Q: What does r²SCAN + Kubo-Greenwood on PBEsol geometries give for randomly placed Al atoms on Mo sites in Al5Mo (R-3c) (6.2 per 100 lattice sites, or 38% of the Mo sites, atoms at rest, averaged over directions) (remark: not checked against measurements)?
A: The residual resistivity ρ0 is 103 μΩ cm and the specific residual resistivity of the defects ρ0/c is 16 μΩ cm per % of sites.

Q: What does LDA + Kubo-Greenwood on PBEsol geometries give for randomly distributed substitutional N on C sites in titanium monocarbide (TiC) (#225) (5.8 per 100 lattice sites, or 12% of the C sites, atoms at rest, averaged over directions) (remark: not checked against measurements; over 15% unsure, as the sampled cells differ; the extrapolation to zero broadening is over 20% unsure; unreliable and perhaps mostly an artifact, as the method gives even the perfect crystal a sizable resistivity)?
A: The residual resistivity ρ0 is 16.6 μΩ cm and the specific residual resistivity of the defects ρ0/c is 2.9 μΩ cm per % of sites.

Task: estimate the PBEsol + Kubo-Greenwood result for randomly distributed substitutional Si on Mo sites in molybdenum (Mo) (#229) (6.0 per 100 lattice sites, atoms at rest, averaged over directions) (remark: not checked against measurements).
Answer: residual resistivity ρ0 41.3 μΩ cm and specific residual resistivity of the defects ρ0/c 6.9 μΩ cm per % of sites

Task: estimate the r²SCAN + Kubo-Greenwood on PBEsol geometries result for C atoms randomly occupying interstitial sites in metallic rhodium (Rh) (#225) (5.8 per 100 lattice sites, atoms at rest, averaged over directions) (remark: not checked against measurements).
Answer: residual resistivity ρ0 9.0 μΩ cm and specific residual resistivity of the defects ρ0/c 1.6 μΩ cm per % of sites

Task: estimate the LDA + Kubo-Greenwood on PBEsol geometries result for randomly distributed substitutional Si on W sites in wolfram (W) (#229) (6.0 per 100 lattice sites, atoms at rest, averaged over directions) (remark: not checked against measurements; spin-orbit coupling, which is left out, would probably raise it).
Answer: residual resistivity ρ0 55.4 μΩ cm and specific residual resistivity of the defects ρ0/c 9.2 μΩ cm per % of sites

Task: estimate the r²SCAN + Kubo-Greenwood on PBEsol geometries result for a-Ir80O20 (melt-quenched, atoms at rest) (remark: this method missed its lab check on glasses; its elements have begun to separate, so it may depend on the cell's size; a learned potential made the glass).
Answer: residual resistivity ρ0 122 μΩ cm

Task: estimate the PBEsol + Kubo-Greenwood result for a random distribution of cobalt vacancies in cobalt disilicide (CoSi2) (#225) (5.8 per 100 lattice sites, or 17% of the Co sites, atoms at rest, averaged over directions) (remark: not checked against measurements).
Answer: residual resistivity ρ0 51.7 μΩ cm and specific residual resistivity of the defects ρ0/c 8.9 μΩ cm per % of sites

Task: estimate the PBEsol + Kubo-Greenwood result for randomly distributed substitutional P on Ir sites in iridium (Ir) (#225) (12.0 per 100 lattice sites, atoms at rest, averaged over directions) (remark: not checked against measurements; spin-orbit coupling, which is left out, would probably raise it; many defects may have changed form on relaxing; not fully relaxed).
Answer: residual resistivity ρ0 65.0 μΩ cm and specific residual resistivity of the defects ρ0/c 5.4 μΩ cm per % of sites